Computed values

At the PBE+D3(BJ) level, the (111) surface of delta′-LiAl3 in Pm-3m (11.6 Å film) (remark: doubtful: it includes the strain energy of another functional's geometry) shows a surface energy per unit area of 1.1 J/m². At the vdW-DF-cx level, the (11-20) surface of LiCl in P63mc (7.9 Å film) shows a surface energy per unit area of 0.4 J/m².